Computed values

DFT-PBE run on 3C-SiC, shear strain of +4.5% between the [001] and [110] directions finished: mean distance to the nearest neighbour = 1.872 Å, shortest distance from Si to its first shell of neighbours = 1.872 Å, longest distance from Si to its first shell of neighbours = 1.923 Å
DFT (r2SCAN) run on Sr2OCl2 (Cmmm), on the lattice of Sr2OBr2 finished: mean distance to the nearest neighbour = 2.766 Å, mean distance from the Cl site to its 12 nearest neighbours = 3.427 Å
DFT-PBE run on ZnSiN₂ (P3m1), shear strain of +1.5% between the [112̄0] and [11̄00] directions finished: mean distance to the nearest neighbour = 1.792 Å, shortest distance from Zn to its first shell of neighbours = 1.954 Å, longest distance from Zn to its first shell of neighbours = 2.118 Å
DFT (r2SCAN) run on Cd₆Se₅Te (Cm), +2.25% biaxial strain parallel to (010), zero out-of-plane strain finished: mean distance to the nearest neighbour = 2.709 Å, shortest distance from Cd to its first shell of neighbours = 2.684 Å, longest distance from Cd to its first shell of neighbours = 2.864 Å
DFT (LDA) run on Bi₃Sb₃SeS₂Te₆, atomically thin sheet, biaxially strained in plane by -0.8% finished: mean distance to the nearest neighbour = 2.898 Å, height between the outermost atoms = 7.361 Å, shortest distance from Sb to its first shell of neighbours = 2.953 Å, longest distance from Sb to its first shell of neighbours = 3.115 Å
DFT-PBEsol run on BaSrMo₂O₆ (P4/mmm), -3.6% biaxial strain parallel to (001), zero out-of-plane strain finished: mean distance to the nearest neighbour = 2.096 Å, shortest distance from Mo to its first shell of neighbours = 1.923 Å, longest distance from Mo to its first shell of neighbours = 2.021 Å
DFT-PBE run on Cu₂FeGeS₄ (Fmm2), shear strain of +3% between the [010] and [001] directions finished: mean distance to the nearest neighbour = 2.292 Å, shortest distance from Fe to its first shell of neighbours = 2.288 Å, longest distance from Fe to its first shell of neighbours = 2.307 Å
DFT (r2SCAN) run on LuCuSn (P6₃mc), +1.6% biaxial strain parallel to (101̄0), zero out-of-plane strain finished: mean distance to the nearest neighbour = 2.741 Å, shortest distance from Sn to its first shell of neighbours = 2.687 Å, longest distance from Sn to its first shell of neighbours = 3.257 Å
DFT (r2SCAN) run on TlGeI₃ (R3m), cell parameters taken from CsGeI₃ finished: mean distance to the nearest neighbour = 2.905 Å, mean distance from the Tl site to its 12 nearest neighbours = 4.266 Å
DFT-PBE run on CuAu-I-type PtMn, shear strain of +1.5% between the [100] and [001] directions finished: mean distance to the nearest neighbour = 2.707 Å, shortest distance from Mn to its first shell of neighbours = 2.707 Å, longest distance from Mn to its first shell of neighbours = 2.795 Å
DFT-PBEsol run on WAsBr, atomically thin sheet, biaxially strained in plane by -1% finished: mean distance to the nearest neighbour = 2.581 Å, height between the outermost atoms = 3.963 Å, shortest distance from W to its first shell of neighbours = 2.564 Å, longest distance from W to its first shell of neighbours = 3.066 Å
DFT-PBE run on Nb2TiVO8 (C2/m), +1.5% shear strain between [010] and [001] finished: mean distance to the nearest neighbour = 2.001 Å, shortest distance from Nb to its first shell of neighbours = 2.005 Å, longest distance from Nb to its first shell of neighbours = 2.029 Å